## monoclinic Al2Ga (space group #12), (100) facet, 14.1 Å film
GGA-PBEsol results
remark: doubtful
DOS within ~0.2 eV of E_F: 0.368 states/eV per atom

## rhombohedral BiSbSe3 (space group #160)
r2SCAN+D3(BJ) results
remark: doubtful: it includes the strain energy of another functional's geometry
E_f: -0.35 eV/atom

## rhombohedral IGZO (InGaZnO4) (space group #160), neutral Ga_In, 28-atom cell, from the pure elements
PBEsol+D3(BJ) results
remark: doubtful: it includes the strain energy of another functional's geometry
formation enthalpy: -0.25 eV

## fluorite-type cobalt disilicide, (111) facet, 9.2 Å film
GGA-PBEsol results
DOS within ~0.2 eV of E_F: 0.660 states/eV per atom

## ScYO3 (space group R32)
MACE-MPA-0+D3(BJ) (machine-learned potential) results
E_f: -3.72 eV/atom

## wurtzite gallium nitride, (10-10) facet, 11.2 Å film
Stillinger-Weber (force field) results
surface energy: 2.09 J m⁻²

## InAl2N3 (space group P3m1), (11-20) surface, 9.8 Å film
r²SCAN results
IP: 5.31 eV

## Fe3N (space group P6322)
GGA-PBE results
length of lattice vector a: 4.654 Å
c-axis length: 4.314 Å
experimental value: a = 2.7 Å (hexagonal, hcp iron subcell)

## orthorhombic NbTiSi4 (space group #22)
LDA results
length of lattice vector a: 4.749 Å
unit-cell edge length b: 8.198 Å
c-axis length: 8.528 Å

## zinc-blende aluminum phosphide (space group #216), (110) facet, 9.7 Å film
HSE03 results
IP: 6.08 eV

## Ti2NbCo4Al5 (space group Pm)
optB88-vdW results
computed bandgap energy: 0.00 eV

## triclinic NbTaHfTiO8 (space group #2)
AM05 results
computed bandgap energy: 0.00 eV

## tetragonal InAgTi2 (space group #99), (110) facet, 4.6 Å film
revPBE results
DOS within ~0.2 eV of E_F: 1.455 states/eV per atom

## rock-salt lead sulfide, (001) facet, 11.8 Å film
GGA-PBEsol results
IP: 4.45 eV
experimental value: PbS (Fm-3m): ionisation energy = 5 eV (photoemission threshold)

## orthorhombic pentaniobium trisilicide (Nb5Si3) (space group #69), Zn_Si (10-fold site), 1 in 12
GGA-PBEsol results
DOS within ~0.4 eV of E_F: 0.389 states/eV per atom

## cubic silicon diphosphide, neutral B_i, 24-atom cell
SCAN results
DOS within ~0.4 eV of E_F: 0.088 states/eV per atom

## tetragonal rubidium hydride (RbH) (space group #139), neutral v_Rb, under -2% of biaxial strain in the (001) plane, 32-atom cell
HSE06 results
remark: doubtful
total magnetic moment per cell: 1 Bohr magnetons

## trigonal AlBNP (space group #156), (11-20) facet, 6.3 Å film
r²SCAN results
electron affinity: 3.18 eV

## tetragonal WMoO6 (space group #99), P_O (next to 1 W), under +1.5% of biaxial strain in the (001) plane, 8.33% P
HSE06 results
remark: doubtful: the moment doesn't fit the electron count, so bands are partly filled on this k-mesh
total magnetic moment per cell: 1.223 Bohr magnetons
largest atomic spin magnetic moment: 0.740 Bohr magnetons

## rhombohedral Al2Ru4NbTi (space group #166), neutral v_Ti, 32-atom cell
GGA-PBEsol results
DOS within ~0.4 eV of E_F: 0.597 states/eV per atom

## cubic HgPt3 (space group #221), (111) facet, 6.9 Å film
GGA-PBEsol results
DOS within ~0.2 eV of E_F: 1.078 states/eV per atom

## hexagonal tin carbide (SnC) (space group #186), neutral v_C (site 2 of 2), 32-atom cell
GGA-PBEsol results
mean radial displacement of the defect's first coordination shell (positive outward): -0.064 Å
maximum atomic displacement in the host lattice: 0.117 Å

## α-iron, (001) facet, 4.3 Å film
r²SCAN results
DOS within ~0.2 eV of E_F: 0.974 states/eV per atom
degree of spin polarisation around E_F: -62.90 %
largest atomic spin magnetic moment: 3.200 Bohr magnetons

## tetragonal Sn3CuO4 (space group #107), 2D sheet, 1 layer
rev-vdW-DF2 results
total magnetic moment per atom: 0.06 μB per atom

## LiAlO2 (space group P41212)
GGA-PBE results
E_f: -2.72 eV/atom
experimental value: formation enthalpy = -1188.7 kJ/mol (γ, 298.15 K, solution calorimetry)

## CuAu, thin film exposing the (110) face, about 10 Å thick, with Ga for the outermost Au
GGA-PBE results
average nearest-neighbor distance: 2.699 Å
thickness between the outermost atoms: 8.025 Å
nearest-neighbour distance from a substitution site to the rest of the slab: 2.721 Å

## rock-salt hafnium carbide (space group #225), (001) facet, 11.5 Å film
vdW-DF2 results
remark: doubtful: it includes the strain energy of another functional's geometry
surface energy: 1.49 J m⁻²
experimental value: HfC (phase not stated): mean surface energy = 1.825 J/m² (1773 K, multiphase equilibrium)

## monoclinic titanium orthosilicate (TiSiO4) (space group #5), B_Si, 1 in 6
GGA-PBEsol results
length of lattice vector a: 5.519 Å
unit-cell edge length b: 9.477 Å
c-axis length: 8.924 Å
⟨d_NN⟩ (dopant site, 4-fold coordination): 1.453 Å
change in average atomic volume: -5.136 %

## Ti2GaAl (space group Pmmm), Ta substituting for Ti, under +1% of biaxial strain in the (001) plane ({100} on the underlying tetragonal axes), 6.25% Ta
GGA-PBE results
length of lattice vector a: 2.853 Å
unit-cell edge length b: 4.070 Å
c-axis length: 5.582 Å
⟨d_NN⟩ (dopant site, 12-fold coordination): 2.847 Å
change in average atomic volume: 0.219 %

## monoclinic Zr2As3PS12 (space group #6)
GGA-PBE results
atomic volume: 28.2 Å^3/atom

## NaCl-type indium phosphide
rSCAN results
remark: doubtful: it includes the strain energy of another functional's geometry
E_f: -0.10 eV/atom
experimental value: InP (F-43m): formation enthalpy = -88.7 kJ/mol, or -0.46 eV/atom (298 K)

## tetragonal Al2Sc4GaN7 (space group #107), C_N (site 7 of 7), 14.3% C
r2SCAN+rVV10 results
remark: doubtful
total magnetic moment per cell: 0.376 Bohr magnetons
largest atomic spin magnetic moment: 0.126 Bohr magnetons